DFT results

Formula, Space group, System, Functional, Remark, Formation energy from the elements [eV/atom]
GdSI, Pmmn, -, PET-OMat-S+D3(BJ) (machine-learned potential), -, -2.02
ZnCdSi₂As₄, I-4, -, vdW-DF3-opt2, -, -0.11
Rh₅FeMg₄, P4/mmm, -, MACE-MPA-0 (machine-learned potential), -, -0.41
Bi3InSb2Te9, Cm, "sheet, 1 layer", r²SCAN+D3(BJ)+SOC, doubtful: it includes the strain energy of another functional's geometry, -0.13